crystal & case & method & remark & minimum Ir–Ir bond length [angstrom] & maximum Ir–Ir bond length [angstrom] & d(Ir–O_ads) [angstrom] \\
\hline
clean (111) surface of iridium & surface Ir atom (bonded to 9 Ir, and to O of the adsorbate; 0.1 Å above the adsorbate-free surface's top heavy atom; one of 3 alike) beside intact adsorbed RuO4, coverage = 0.98/nm2 & r²SCAN+rVV10 & at best metastable, as a reacted form is lower & 2.71 & 2.78 & 1.90 \\